Simulation summary

HSE06 + Boltzmann transport with a constant mean free path run on LaPd2Ga (Pnma), r2SCAN-relaxed structure, c < b < a (remark: the same calculation in r2SCAN missed its lab check; a component's sign depends on the scattering that is assumed) finished: ordinary weak-field Hall coefficient at 295 K (negative if electron-like) (field along a) = 3.52 ×10⁻¹⁰ m³/C, ordinary weak-field Hall coefficient at 295 K (negative if electron-like) (field along b) = -1.47 ×10⁻¹⁰ m³/C, ordinary weak-field Hall coefficient at 295 K (negative if electron-like) (field along c) = 1.72 ×10⁻¹⁰ m³/C, ordinary weak-field Hall coefficient at 295 K (negative if electron-like) (averaged over directions) = 1.26 ×10⁻¹⁰ m³/C
r2SCAN with spin–orbit coupling + Boltzmann transport with a constant mean free path run on Ni2HfSb (P63/mmc), r2SCAN-optimized geometry (remark: the same calculation in r2SCAN missed its lab check; so anisotropic that a polycrystal's value can lie far from the mean) finished: ordinary weak-field Hall coefficient at 295 K (negative if electron-like) (field along a) = 2.18 ×10⁻¹⁰ m³/C, ordinary weak-field Hall coefficient at 295 K (negative if electron-like) (field along c) = 4.98 ×10⁻¹⁰ m³/C, ordinary weak-field Hall coefficient at 295 K (negative if electron-like) (averaged over directions) = 3.12 ×10⁻¹⁰ m³/C